PET-OMat-S (machine-learned potential) predicts that a neutral Ni-on-P antisite in ScNi2P2 in P-3m1 (30-atom cell, from the pure elements) has an E_f of 2.99 eV.
PET-MAD-S 1.6 (machine-learned potential) predicts that NbGaF6 in Fm-3m (remark: without LO-TO splitting) has a highest optical phonon frequency at Γ of 654 cm^-1.
MS-B86bl gives a (010) slab of Sc4STe5 in C2/m (7.8 Å film) an ionisation energy of 4.66 eV.
r2SCAN+D3(BJ) predicts that the (100) surface of CaAlSi in I41md (12.6 Å film) has a work function of 3.67 eV.
SevenNet-l3i5 (machine-learned potential) gives Ta2RuCo3Ni2 in Cmmm a volume per atom of 12.7 Å³ per atom.
PBEsol gives Rh15Ir2Pt19 in P-1 (far pair) a N(E) within ~0.4 eV of E_F of 1.510 states/eV per atom and a pair association energy (negative favors association) of -0.002 eV.
PBEsol gives Mn substituting for Pd (site 2 of 2) in D024 TiPd3 in P63/mmc (1 in 36) a N(E) within ~0.4 eV of E_F of 0.435 states/eV per atom, a spin polarization around the Fermi energy of -25.68 %, a cell spin magnetic moment of 2.184 μ_B and a largest atomic spin magnetic moment of 2.946 μ_B.
r2SCAN+rVV10 gives a (001) slab of BaNiGe in Cmce (15.4 Å film) a N(E) within ~0.2 eV of E_F of 0.834 states/eV per atom.
HSE06 gives MoAg3S4 in Fmm2 a theoretical band gap E_g of 0.00 eV.
r²SCAN predicts that a N-on-O substitution (NO) in Ni3AuO in Pm-3m (1 in 7) has an a of 3.828 Å, a mean dopant–neighbour distance over the 6 closest atoms of 1.851 Å and a volumetric strain based on volume per atom of -0.284 %.
PBEsol+DMFT predicts that a (10-10) slab of FeCo4Pt in P6/mmm (3.5 Å film) has a long-time d-shell moment in the paramagnet (maximum over sites) of 2.669 μ_B and a largest instantaneous d-shell magnetic moment of 2.847 μ_B.
r²SCAN predicts that Cs2K2Mg4SbAs3 in I4mm has a compression modulus of 21 GPa.
HSE06 predicts that a neutral Pb vacancy defect (VPb) in Pb2HgS2I2 in C2/m (35-atom cell, from the pure elements) (remark: doubtful: it includes the strain energy of another functional's geometry) has an E_f of 3.98 eV.
HSE06 predicts that a (100) slab of La2NBi in P4/nmm (4.8 Å film) has a CBM depth below vacuum of 2.25 eV.
HSE06+D3 gives a nanosheet of BiSb3S2Te4 in Pm (2 layers) a theoretical band gap E_g of 0.81 eV.
HSEsol gives the (010) surface of CsMgTlTe2 in C2/m (4.7 Å film) a theoretical band gap E_g of 2.82 eV.